* otherwise H-passivated Si(001)-(2×1) surface, band of the umbrella of GeH3 bonded to Ge (2 modes per cell) at the reacting site after the step Ge2H6(g) → GeH3* + GeH3* (at the two atoms of one dimer (bare Ge and bare Ge)), 2.4 nm² cell: DFT (PBEsol) (remark: not checked against measurements; the product may have lower forms; rough, from few k-points) infrared band strength per cell, summed over the two in-plane axes 300 km/mol
* (101)-oriented alpha-cristobalite SiO2 with 4.9 Q3 Si-OH surface sites per nm², band of the bend of OH bonded to Si (mixed with the motion of the slab's own bonds; Si-O stretch of OH bonded to Si; the higher in wavenumber of 2 such; 3 modes per cell) at the reacting site before the step O-H* + HfBr4 → O-HfBr3* + HBr, 1.6 nm² cell: DFT (PBEsol) (remark: not checked against measurements) absolute IR intensity A per cell (E-field perpendicular to the surface) 27 km/mol
* (OH + H)/Ge(100)-(2×1) with one pair on every dimer and all pairs oriented alike along the row, band of the rock of CH3 bonded to N (the 3rd highest in wavenumber of 3 such; 6 modes per cell) at the reacting site after the step O-H* + Hf(NMe2)4 → O-Hf(NMe2)3* + HNMe2, 1.3 nm² cell: DFT (PBEsol) (remark: not checked against measurements; the product may have lower forms; rough, from few k-points) infrared band strength per cell, summed over the two in-plane axes 15 km/mol
* β-Si3N4(0001) functionalized with NH2 at 6.0/nm² and NH at 6.0/nm², band of the wag of CH2 bonded to two C (one mode per cell) at the reacting site after the step N-H* + Si(nPr)Cl3 → N-Si(nPr)Cl2* + HCl, 1.5 nm² cell: rev-vdW-DF2 (remark: not checked against measurements; the product may have lower forms) absolute IR intensity A per cell (E-field perpendicular to the surface) 1.4 km/mol
* (NH2 + H)/AlN(10-10) at full coverage (one NH2 atop each surface Al, one H atop each surface N), band of the rock of CH3 bonded to C (mixed with the rock of CH2 bonded to C and N; the 3rd highest in wavenumber of 3 such; 2 modes per cell) at the reacting site after the step N-H* + Hf(NEtMe)4 → N-Hf(NEtMe)3* + HNEtMe, 0.9 nm² cell: DFT (PBEsol) (remark: not checked against measurements; the product may have lower forms; rough, from few k-points) infrared band strength per cell, summed over the two in-plane axes 9.8 km/mol
* aminated monoclinic HfO2(001), with 3.8 bridging NH2 and 3.8 bridging OH per nm², band of the scissor of NH2 bonded to two Hf (4 modes per cell), 1.1 nm² cell: r2SCAN+rVV10 (remark: not checked against measurements) absolute IR intensity A per cell (E-field perpendicular to the surface) 91 km/mol